First-principles data

Within r²SCAN, a manganese interstitial defect in GGG (GGG) (remark: with the framework broken) is found to have a binding energy of one added Mn atom of -4.52 eV. Within r²SCAN+rVV10, a manganese interstitial defect in wurtzite indium(III) phosphide [P6₃mc, #186] (remark: may include the filling of a band) is found to have a binding energy of one added Mn atom of -2.51 eV.